A Ga atom (bonded to 4 O at 1.83 to 1.90 Å) (the lower in coupling of 2 such) in amorphous InGaZnO4 of low density (5.53 g/cm³) (defect-free, quenched sample 5) was studied in r2SCAN with semicore states (remark: such values missed their lab check; a learned potential made the glass), where its ⁷¹Ga quadrupolar coupling constant C_Q equals -17.4 MHz.